Calculated properties

cubic SrF2, -2.4% biaxial strain in the (001) plane, other dimensions held by DFT-PBEsol -> energy relative to the unstrained cell 11.93 meV/atom, mean in-plane stress, positive in tension -4.643 GPa
rhombohedral GaBAs2 in R3m, +3% uniaxial strain along [0001], other dimensions held by PET-OMat-S (machine-learned potential) -> energy relative to the unstrained cell 9.449 meV/atom, uniaxial stress, positive in tension 5.251 GPa
rhombohedral AlBN2 in R3m, +0.8% biaxial strain in the (0001) plane by SevenNet-0 (machine-learned potential) -> energy relative to the unstrained cell 1.693 meV/atom, mean in-plane stress, positive in tension 4.051 GPa
rhombohedral perovskite KNbO3, -2.25% biaxial strain in the (0001) plane, other dimensions held by LAK -> energy relative to the unstrained cell 15.46 meV/atom, mean in-plane stress, positive in tension -8.047 GPa
wurtzite InN, -2.4% biaxial strain in the (0001) plane by DFT-PBE -> energy relative to the unstrained cell 14.29 meV/atom, mean in-plane stress, positive in tension -6.037 GPa
GaBPSb in P3m1, -3% uniaxial strain along [0001] by AM05 -> energy relative to the unstrained cell 12.73 meV/atom, uniaxial stress, positive in tension -7.212 GPa
cubic ZnTe in F-43m, +3% uniaxial strain along [111], other dimensions held by DFT-PBE -> energy relative to the unstrained cell 5.958 meV/atom, uniaxial stress, positive in tension 2.378 GPa
In2AlN3 in I-4m2, +3.6% uniaxial strain along [001] by PET-OMat-S (machine-learned potential) -> energy relative to the unstrained cell 6.522 meV/atom, uniaxial stress, positive in tension 4.323 GPa
tetragonal ZrO2, +1% uniaxial strain along [110] by DFT (LDA) -> energy relative to the unstrained cell 1.544 meV/atom, uniaxial stress, positive in tension 4.551 GPa
tetragonal InAlP2 in P-4m2, +1.6% uniaxial strain along [110] by DFT-PBE -> energy relative to the unstrained cell 1.259 meV/atom, uniaxial stress, positive in tension 1.160 GPa
sphalerite (ZnS), +1.2% biaxial strain in the (001) plane by DFT (r2SCAN) -> energy relative to the unstrained cell 1.541 meV/atom, mean in-plane stress, positive in tension 1.033 GPa
trigonal Ni2Ga3 in P-3m1, +2% biaxial strain in the (0001) plane, other dimensions held by PET-OMAD-S (machine-learned potential) -> energy relative to the unstrained cell 9.536 meV/atom, mean in-plane stress, positive in tension 5.325 GPa
B3 BeS, +0.8% uniaxial strain along [111] by PET-MAD-S 1.6 (machine-learned potential) -> energy relative to the unstrained cell 0.592 meV/atom, uniaxial stress, positive in tension 1.606 GPa
zinc-blende SiGe, -1.5% biaxial strain in the (001) plane by Tersoff (force field) -> energy relative to the unstrained cell 4.680 meV/atom, mean in-plane stress, positive in tension -2.380 GPa
zinc-blende AlAs in F-43m, +1.6% uniaxial strain along [001], other dimensions held by PBE+D3 -> energy relative to the unstrained cell 1.944 meV/atom, uniaxial stress, positive in tension 1.678 GPa
hexagonal diamond Si in P63/mmc, +1.5% shear strain between [1-100] and [11-20] by PET-MAD-S 1.6 (machine-learned potential) -> energy relative to the unstrained cell 0.632 meV/atom, shear stress 0.754 GPa
trigonal CaMg2Sb2 in P-3m1, -0.5% biaxial strain in the (0001) plane by PET-OMat-S (machine-learned potential) -> energy relative to the unstrained cell 0.412 meV/atom, mean in-plane stress, positive in tension -0.462 GPa
tetragonal MgZn2O3 in I4/mmm, -0.75% uniaxial strain along [001] by rigid-ion Morse (force field) -> energy relative to the unstrained cell 0.437 meV/atom, uniaxial stress, positive in tension -2.018 GPa
B4 ZnO, +2.4% biaxial strain in the (0001) plane by PET-MAD-S 1.6 (machine-learned potential) -> energy relative to the unstrained cell 9.160 meV/atom, mean in-plane stress, positive in tension 5.069 GPa
tetragonal ScAlN2 in P4/nmm, +2.4% biaxial strain in the (001) plane, other dimensions held by PET-OMat-S (machine-learned potential) -> energy relative to the unstrained cell 15.47 meV/atom, mean in-plane stress, positive in tension 9.476 GPa
BN in Fmm2, -1% biaxial strain in the (010) plane by rev-vdW-DF2 -> energy relative to the unstrained cell 6.279 meV/atom, mean in-plane stress, positive in tension -11.24 GPa
orthorhombic SiS2 in Ibam, +2.4% uniaxial strain along [100] by MACE-MPA-0+D3(BJ) (machine-learned potential) -> energy relative to the unstrained cell 0.326 meV/atom, uniaxial stress, positive in tension 0.166 GPa
Li2O in Fm-3m, -1% biaxial strain in the (001) plane by PBE+D3 -> energy relative to the unstrained cell 1.130 meV/atom, mean in-plane stress, positive in tension -2.316 GPa
anduoite (RuAs2), -2.25% biaxial strain in the (100) plane, other dimensions held by PET-OMat-S (machine-learned potential) -> energy relative to the unstrained cell 18.76 meV/atom, mean in-plane stress, positive in tension -8.174 GPa